1. CrB4 in Pnnm: DFT-r2SCAN average DOS within approximately ±0.4 eV of the Fermi level 0.106 states/eV per atom
2. PbSnSTe in R3m, neutral sulfur vacancy defect, relative to the pure elements, supercell of 28 atoms: DFT-PBE defect formation enthalpy ΔH_f 1.9 eV
3. TiCrN2 in P4/mmm: DFT-PBE average DOS within approximately ±0.2 eV of the Fermi level 0.331 states/eV per atom, avg. Fermi velocity v_F 5.636 10⁵ m/s, near-E_F spin polarization -11.05 %, maximum site-projected spin moment 2.312 Bohr magnetons
4. Nb3CN2 in Immm, (001) surface, 9.4 Å film: DFT-PBEsol specific surface energy 2.1 J/m²
5. CdZn₂S₂Se (100) surface in I4̄m2, 9.9 Å thick film: PBEsol+D3(BJ) ionization potential (IP) 5.8 eV
6. GeSb2S2Te2 in R3m: DFT (LDA) volume 25 Å³/atom
7. Al₂PSb (112̄0) surface in R3m, 8.3 Å thick film: LAK (remark: doubtful: it includes the strain energy of another functional's geometry) specific surface energy 0.7 J/m²
8. Li₂PdGa intermetallic in F4̄3m, (110) facet, 6.4 Å thick film: DFT-PBEsol specific surface energy 1.1 J/m²
9. TiSi₃C₄ (112̄0) surface in P3m1, 7.8 Å thick film: DFT-r2SCAN ionization potential (IP) 4.8 eV
10. hcp Ag in P6₃/mmc, substitutional silicon, on 1 of 36 sublattice sites: DFT-PBEsol average DOS within approximately ±0.4 eV of the Fermi level 0.274 states/eV per atom
11. γ-Ge3N4 in Fd-3m, S substituting for N, 1 in 16: DFT (LDA) (remark: doubtful: it includes the strain energy of another functional's geometry) energy of substitution 2.6 eV
12. 3R-WS2 in R3m, sheet, 3 layers: PBE+D3(BJ) hole conductivity effective mass (directional harmonic mean) 0.688 m_0
13. Ba₃Pb₇Ge₂ (barium lead germanide) in C2/m: DFT-r2SCAN (remark: doubtful: the cell and its end members may not have kept one structure) E_mix (ref. BaPb₃ and BaGe₃, both R3̄m) 21.31 meV/atom
14. L10 AuAg in P4/mmm, (101) surface, 9.6 Å film: DFT-PBEsol WF 4.9 eV
15. AuCu I (110) surface, 6.2 Å thick film: DFT-PBE mean NN distance 2.690 Å, slab thickness between the outermost nuclei 4.106 Å, minimum distance between any two atoms 2.660 Å
16. TiW intermetallic in Cmmm, (100) facet, 6.3 Å thick film: DFT-PBE (remark: doubtful: it includes the strain energy of another functional's geometry) specific surface energy 2.7 J/m²
17. HfSiC₂ (112̄0) surface in P3m1, 10.1 Å thick film: HSE06@PBE electron affinity 2.1 eV
18. CaMg₂Bi₂ intermetallic in P3̄m1, (112̄0) facet, 7.1 Å thick film: PET-MAD-S 1.6 (machine-learned potential) specific surface energy 0.7 J/m²
19. Ga3AsSb2 in Cm, In substituting for Ga (next to 2 As and 2 Sb), 1 in 15: MS2 (remark: doubtful: it includes the strain energy of another functional's geometry) energy of substitution 0.2 eV
20. YOI, oxygen-site fluorine in a sheet, on 1 of 8 sublattice sites: SevenNet-0 (machine-learned potential) energy of substitution 0.6 eV
21. ZnS in P3m1: DFT (LDA) computed width of the largest electronic gap close to E_F 1.782 eV, computed E_gap (HOMO-LUMO) 1.782 eV [measured: ZnS (phase not stated): band gap = 3.66 eV (300 K, direct)]
22. BaAl₂B₂O₇ in R32, neutral oxygen vacancy defect (2-fold site), 48-atom host supercell: DFT-PBEsol mean outward displacement of first-shell atoms from the defect site -0.325 Å, max. displacement of host atoms 0.325 Å
23. Y₂Al₄InGaN₈ in C2/m: PET-OMat-S (machine-learned potential) volume 11 Å³/atom
24. FeCoNi₄B₆ (iron cobalt nickel boride) in Cm: DFT-PBE formation energy -0.3 eV/atom
25. Mg₅In intermetallic in P6̄2m, neutral magnesium vacancy defect (next to 2 In and 10 Mg), in the magnesium-rich limit, using a cell of 36 atoms: DFT-PBEsol defect formation enthalpy ΔH_f 0.7 eV
26. Mo₂S₃Te in P3m1, neutral native sulfur interstitial, relative to the pure elements, supercell of 24 atoms: DFT (LDA) (remark: doubtful: it includes the strain energy of another functional's geometry) defect formation enthalpy ΔH_f 0.6 eV
27. VMoN₂ (vanadium molybdenum nitride) in P3̄m1: DFT-r2SCAN formation energy -0.9 eV/atom
28. matlockite-type BaFCl (100) surface in P4/nmm, 8.9 Å thick film: DFT (LDA) computed minimum vertical band gap 5.069 eV
29. HfTa2C3 in Immm, (010) surface, 9.0 Å film: DFT-PBEsol WF 3.5 eV
30. Al₃InO₆ (aluminum indium oxide) in R3: DFT (LDA) B_0 228 GPa
31. GaAl3PSb2As in Pm: PET-OMAD-S (machine-learned potential) B_0 61 GPa
32. Sn4Te5SSe2, sheet: DFT-PBE (remark: doubtful: it includes the strain energy of another functional's geometry) mixing enthalpy ΔH_mix with respect to Sn₂S₃Se and Sn₂Te₃Se in the same 2D structure 12.29 meV/atom